First-principles data

| Compound | Space group | Case | Functional | Average nearest-neighbor distance [angstrom] | Separation of the film's two opposite outermost atomic planes [angstrom] | Smallest interatomic separation [angstrom] |
|---|---|---|---|---|---|---|
| (0001)-oriented tin ditelluride surface | #164 | slab thickness = 5.7 Å | PBEsol | 2.994 | 3.387 | 2.994 |